DFT results

We ran HSE06 on r²SCAN geometries on an O atom (neighbours Ga at 2.00 Å (which has 4 O), In at 2.05 Å (4 O), In at 2.09 Å (6 O); 2.55 Å from the defect) at interstitial H (charge -1; as H on metal; nearest metals Ga at 1.7 Å, Zn at 1.8 Å, Ga at 3.1 Å, In at 3.4 Å and In at 3.5 Å) in a-InGaZnO4 at a low density of 4.75 g/cm³ (remark: such values missed their lab check; a learned potential made the glass; usually not the lowest form at this charge) and found that its quadrupole coupling C_Q of ¹⁷O is 5.87 MHz and its field-gradient asymmetry η is 0.55.
We ran G0W0@r²SCAN + r²SCAN relaxation energies on a cadmium atom occupying a silicon lattice site (Cd_Si) in 3C-carborundum (remark: not converged with the cell's size; not checked against measurements) and found that its transition level above valence band (-1/-2) is 1.65 eV.
When barium and tungsten co-doped tetragonal-phase ZrO2 (P42/nmc), at 6.25% and 6.25% of cation sites, respectively (0 GPa, Zr28Ba2W2O64 quasirandom supercell, single configuration) is calculated with DFT-HSE06 (remark: not checked against measurements; the tetragonal cell is distorted, and is tetragonal only on average), the calculated band gap (counting any defect levels) is 4.49 eV.
We ran r²SCAN+rVV10//rev-vdW-DF2 on the reaction Co(Cp)* + H* → Co* + CpH* on Si-terminated CoSi2(111) (remark: the same calculation in rev-vdW-DF2 missed its lab check; the saddle is only one stage's, and another may be higher; DFT didn't follow the whole path) and found that its activation barrier from the separately adsorbed reactants is 1.92 eV.
When a cell of 16 MgO formula units in the NaCl structure with 3 Be substituting for Mg (single quasirandom supercell with P1 symmetry at zero stress, pseudocubic axes a, b, c from shortest to longest) is calculated with PBEsol on r²SCAN+rVV10 geometries (remark: this method missed its lab check), the optical permittivity along a is 3.19, the optical permittivity along b is 3.21 and the optical permittivity along c is 3.16.
We ran PBEsol on r²SCAN+rVV10 geometries on a (111)-cut slab of cubic HfO2 (P-43m) with 3 cationic layers and vacuum on both sides (pristine surface, fixed symmetry) (remark: not checked against measurements) and found that its energy of the crystal that it was cut from relative to the bulk monoclinic (P21/c) phase is 155.8 meV per cation.
When the reaction O-H* + HfCl4 → O-HfCl3* + HCl at a full inhibitor layer of (dimethylamino)trimethylsilane (bound by SiMe3(NMe2) + H* → SiC3H9* + C2H7N; 3.0 per nm²), less one molecule per cell, on hydroxylated monoclinic ZrO2(-111), with 4.5 bridging OH per nm² (1.33 nm² cell, gas at 10 Pa) is calculated with transition-state theory on optB88-vdW//r²SCAN+rVV10 (remark: not checked against measurements; with estimated vibrations), the log10 of the net rate per site in s⁻¹, ignoring competing reactions (150 °C) is 4.2, the log10 of the net rate per site in s⁻¹, ignoring competing reactions (250 °C) is 4.1 and the log10 of the net rate per site in s⁻¹, ignoring competing reactions (350 °C) is 4.1.
We ran optB88-vdW//rev-vdW-DF2 on the reaction Ir(EtCp)(cod)* + O* → Ir(cyclo[C(CHCH3)CHCHCHCH])(cod)* + OH* on Ir(111) (cod: 1,5-cyclooctadiene) (remark: this method puts whole depositions too far uphill) and found that its reaction energy (each species adsorbed separately) is -2.45 eV.
When the reaction Al(EtCp)(CH3)* → Al(EtCp)* + CH3* on Al/Co-terminated CoAl(110) is calculated with optB88-vdW//rev-vdW-DF2 (remark: the same calculation in rev-vdW-DF2 missed its lab check; a much lower path may exist), the activation barrier from the adsorbed reactant is 1.49 eV.
We ran rev-vdW-DF2//r²SCAN+rVV10 on the reaction O-H* + Ru(tmm)(CO)3 → O-Ru(CO)3(tmm·H)* (Ru(tmm)(CO)3 = tricarbonyl(trimethylenemethane)ruthenium) at a full inhibitor layer of butylphosphonic acid (bound by BuPO3H2 + OH* → PC4H10O3* + H2O; 3.4 per nm²), less one molecule per cell, on amorphous TiO2 film surface with an areal OH density of 4.1/nm² (lateral cell area: 1.46 nm²) (remark: not checked against measurements; one patch of a glass that a learned potential made; the reference layer relaxed to a lower form) and found that its reaction energy (from the separated reactants to the adsorbed products) is 1.23 eV.
We ran r²SCAN+rVV10 on the reaction AsH3(g) + H* → AsH2* + H2(g) (exchange with a surface group; the two bonds swap partners) at a surface Si atom at a step's edge on H-covered Si(001)-2×1 with unrebonded SB steps (4.73 nm² cell) and found that its zero-point correction to the activation barrier (from the adsorbed state) is -0.07 eV, its zero-point correction to the transition-state energy (relative to the separated reactants) is -0.04 eV, its zero-point correction to the adsorption energy before reaction is 0.03 eV and its zero-point correction to the reaction energy (from the separated reactants to the separated products) is -0.08 eV.
We ran transition-state theory on HSE06-D3(BJ)//r²SCAN+rVV10 on the reaction O-[C4H12NSi]* + HfCl4 → O-HfCl3* + [C4H12NSi]Cl at a full inhibitor layer of bis(dimethylamino)dimethylsilane (bound by SiMe2(NMe2)2 + H* → SiC4H12N* + C2H7N; 2.0 per nm²) on OH- and NH-terminated β-Si3N4(0001) (6.0 OH/nm², 6.0 NH/nm²) (A = 1.50 nm², P = 10 Pa) (remark: not checked against measurements; the slab has a lower form; with estimated vibrations) and found that its log10 of the rate constant of the reaction from the adsorbed state in s⁻¹ (250 °C) is -9.5.
We ran TASK on oxygen vacancy near the a-HfO2/a-InGaZn4O7 interface (site in the amorphous InGaZn4O7 film, 4.0 Å off interface 1, bonds to 1 indium and 3 zinc) (remark: one site in one model; a metastable level in HSE06; the glass itself may hold the carrier; a nearby site is lower; a lower state of another sort isn't counted; not converged with the cell's size; a lower structure may be missing; the same calculation in HSE06 missed its lab check) and found that its transition level above valence band of amorphous InGaZn4O7 (+2/+1) is 2.00 eV.
We ran rev-vdW-DF2 on the reaction CCN* → CN* + C* on Ru(0001) (remark: not checked against measurements) and found that its reaction energy (each species adsorbed separately) is -0.72 eV.
We ran r²SCAN+rVV10//rev-vdW-DF2 on Rh(C2H4)F5 on Al/Rh-terminated RhAl(110) (remark: the same calculation in rev-vdW-DF2 missed its lab check; some starts fell apart, so it may be short-lived) and found that its formation energy (against Rh(s), CH4(g), HF(g) and H2(g)) is 1.44 eV.
We ran ωB97M(2) with measured sublimation enthalpies and rev-vdW-DF2's formation energy of the solid on the reaction 3 IrCp(CO)2(g) + 5 SiH3CH3(g) → Ir3Si5(s) + 3 CpH(g) + 5/2 C2H4(g) + 6 CO(g) + 17/2 H2(g) (remark: the same calculation in ωB97M-V missed its lab check) and found that its reaction enthalpy at 298 K is 3.47 eV.
We ran harmonic transition-state theory on optB88-vdW//rev-vdW-DF2 on the reaction MoOI3* → MoOI2* + I* on Si-terminated tetragonal MoSi2(112) (remark: the same calculation in rev-vdW-DF2 missed its lab check on barriers; the saddle has no imaginary mode on a rigid slab; the barrier may be too low, as DFT didn't follow the whole path) and found that its log10 of the forward rate constant in s⁻¹ (200 °C) is 8.8, its log10 of the forward rate constant in s⁻¹ (300 °C) is 9.4, its log10 of the forward rate constant in s⁻¹ (400 °C) is 9.8 and its log10 of the backward rate constant in s⁻¹ (300 °C, per site at unit coverages) is 5.4.
When N-doped Σ7 (321)[-111] symmetric tilt grain boundary in fcc Rh (one segregated atom for every 0.81 nm² of boundary) is calculated with DFT-r2SCAN (remark: only its sign was checked against measurements; the host has moments that may be an artifact), the Rice-Wang change in the work of separation per solute atom (negative if embrittling) (solute at its most stable site on either fracture surface) is -1.44 eV and the change in the work of separation per area (solute at its most stable site on either fracture surface) is -0.28 J/m².
When the etch step (*Ge)3GeCl + HF(g) → (*Ge)3GeF + HCl(g) (HF replacing Cl) on Cl-covered Ge(111) with one adatom bound to each topmost Ge (periodic slab with a lateral area of 1.25 nm²) is calculated with HSE06-D3(BJ)//r²SCAN+rVV10 (remark: its k-points omit Γ, so the gap may be too wide), the lowest unoccupied level of the slab (after the step, with any gaseous product gone, relative to vacuum) is -4.90 eV.
When cubic magnesia (MgO) (Fm-3m) (tensile loading in the [111] direction, uniaxial stress state) is calculated with DFT-r2SCAN (remark: past the first instability in r2SCAN), the distance between the Mg-O neighbours that the load stretches most (at 47.5% tensile strain) is 2.520 Å and the distance between the Mg-O neighbours that the load stretches most (at 50% tensile strain) is 2.546 Å.
When gaseous TaCl4(OH) (name: tetrachloro(hydroxo)tantalum) is calculated with ωB97M-V//ωB97X-D3(BJ) (remark: not checked against measurements), the vertical ionization energy is 11.28 eV, the adiabatic ionization energy is 10.02 eV, the vertical electron affinity is 2.15 eV, the adiabatic electron affinity is 2.45 eV and the anion vertical detachment energy is 2.80 eV.
We ran LDA on r²SCAN geometries on the intrinsic stacking fault on (111) in cubic beryllium selenide (BeSe) (F-43m) and found that its step in an electron's potential energy across the fault (going towards the cation face) is -0.022 eV.
We ran DFT-PBEsol on the band of the symmetric N-H stretch of hydrogen-bonded NH2 bonded to Si (one mode per cell) at the reacting site after the step N-H* + Hf(NEtMe)4 → N-Hf(NEtMe)3* + HNEtMe on α-cristobalite SiO2(101) slab bearing 4.9 NH2 per square nanometer of surface (lateral cell size 1.6 nm²) (remark: not checked against measurements; one of several forms of this termination; the product may have lower forms) and found that its infrared intensity (per cell, field normal to the surface) is 83 km/mol.
When the (3 -1 1) surface of cubic titanium mononitride (TiN) (Fm-3m) (unreconstructed stepped surface with (100) terraces, edge termination ranked second in stability by PBEsol at midpoint chemical potentials, minimum coordination number 3 (on Ti), N-deficient by 0.5 atoms per period vs. bulk and terraces) is calculated with DFT-PBEsol (remark: not checked against measurements), the surface energy (chemical potentials midway between the pure elements' limits) is 2.96 J/m2.
We ran DFT-r2SCAN on the polar Pca2₁ phase of Hf0.5Zr0.5O2 with 3.12 cat.% Ba and compensating vacancies on 1.56% of O sites ((001)-oriented film, ε = -3% (biaxial), one Zr16Hf15BaO63 special quasirandom structure, monodomain, x1 along the long cell axis, x3 along P referenced to fluorite) (remark: not checked against measurements) and found that its elastic constant C44 is 94 GPa, its elastic constant C55 is 98 GPa and its elastic constant C66 is 141 GPa.
When the gas-phase abstraction Mo(N(CH3)2)4 + OH → Mo(CH3NCH2)(N(CH3)2)3 + H2O is calculated with PW6B95-D3(BJ)//ωB97X-D3(BJ) (remark: the same calculation in ωB97M-V missed its lab check on transition metals' reaction enthalpies), the reaction enthalpy at 298 K is -198.8 kJ/mol.
We ran harmonic transition-state theory on RPBE//rev-vdW-DF2 on Ta(CH3O)(NH3)* → Ta(CH3O)* + NH3* on the N-terminated ε-TaN(10-11) surface and found that its log10 of the forward rate constant in s⁻¹ (200 °C) is 6.2, its log10 of the forward rate constant in s⁻¹ (300 °C) is 7.4, its log10 of the forward rate constant in s⁻¹ (400 °C) is 8.3 and its log10 of the backward rate constant in s⁻¹ (300 °C, per site at unit coverages) is 2.7.
When a carbon interstitial defect (C_i) in tetragonal vanadium trialuminide (Al3V) (I4/mmm) (Al3Ti-type structure) is calculated with RPBE (remark: not checked against measurements), the formation energy relative to that of C's most stable site (extreme Al-rich limit, where a native defect costs no energy) is 0.00 eV, the formation energy relative to that of C's most stable site (extreme V-rich limit, where a native defect costs no energy) is 0.00 eV and the formation energy relative to that of C's most stable site (chemical potentials midway between their two extremes) is 0.00 eV.
We ran r²SCAN+rVV10 on the reaction Al* + 3 CH3OH(g) → Al vacancy holding 3 H + Al(OCH3)3(g) at a top Al atom (originally bonded to 3 O) on amorphous Al2O3 at zero adsorbate coverage (lateral cell area of 1.11 nm²) (remark: this method missed its lab check on which materials etch; one patch of a glass that a learned potential made) and found that its overall reaction energy per atom removed is -1.18 eV.
When the reaction MoO2Cl2 → MoO2Cl* + Cl* at a full inhibitor layer of acetic acid (bound by AcOH → C2H3O2* + ½ H2; 7.4 per nm²) on bare W(110) surface (A = 1.48 nm², P = 10 Pa) is calculated with transition-state theory on optB88-vdW//r²SCAN+rVV10 (remark: not checked against measurements; from a constrained structure, not a true saddle; the inhibitors move aside, over an unknown barrier; with estimated vibrations), the log10 of the reverse rate constant in s⁻¹ (400 °C) is 9.5.
We ran rev-vdW-DF2//PBE0-D3(BJ) on the gas-phase reaction SiBr3I → SiBr3 + I and found that its reaction enthalpy at 298 K is 266.8 kJ/mol.
When the initial uptake of tetrakis(dimethylamido)hafnium after the inhibitor butylphosphonic acid (100 Pa; a full layer wherever it stays) on clean copper (111) versus OH-terminated amorphous SiO2 (4.1 OH/nm²) (precursor pressure at the surface 10 Pa) is calculated with transition-state theory on optB88-vdW//r²SCAN+rVV10 (no better than guessing on published processes) (remark: r2SCAN+rVV10 missed its lab check on sticking probabilities; first steps on ideal surfaces, not a film's selectivity; one patch of a glass that a learned potential made; the slab has a lower form; this approach missed its lab check on selectivity; uptake on Cu(111) may be too low; uptake on SiO2 is rough), the log10 of the uptake rate on Cu(111) over that on SiO2 (150 °C) is -31.2, the log10 of the uptake rate on Cu(111) over that on SiO2 (250 °C) is -25.3 and the log10 of the uptake rate on Cu(111) over that on SiO2 (350 °C) is -21.3.